First-principles data

HSEsol predicts that CrZr4NbN6 (chromium zirconium niobium nitride) (No. 164) (fixed CrTi4NbN6 cell) has a magnetization M of 0.18 μ_B/atom.

PBE+D3(BJ) gives AlB5N6 (No. 189) an effective mass of electrons of 1.00 m_0.

HSE06 hybrid DFT predicts that CuZn3O4 (copper zinc oxide) (No. 12) (-1.5% biaxial (001) strain at constant perpendicular cell length) has a largest on-site spin moment of 0.734 Bohr magnetons.

DFT-LDA gives MoReSn2S8 (molybdenum rhenium tin sulfide) (No. 156) (+3% biaxial (0001) strain at constant perpendicular cell length) a DOS near EF (about ±0.4 eV) of 0.246 states/eV per atom.

SevenNet-0 (machine-learned potential) gives the Ag-Co-Sn-Bi compound Ag2Co7Sn2Bi (No. 156) a lowest optical phonon frequency at Γ (imaginary shown as negative) of 30.43 1/cm.

MACE-MPA-0 (machine-learned potential) predicts that Hg3STe2 (No. 119) (remark: without LO-TO splitting) has a maximum zone-center phonon frequency (no LO-TO splitting) of 197 1/cm.

PBE+U gives delafossite ScCuO2 (No. 166) ([11-20]–[1-100] shear strain: +1.5%) (remark: doubtful) an effective mass of electrons of 0.67 m_0.

DFT-LDA predicts that Rb4RuS4 (rubidium ruthenium sulfide) (No. 215) (remark: doubtful: the gap is so narrow that the bands may be crossed or inverted) has a calculated electronic band gap of 0.13 eV.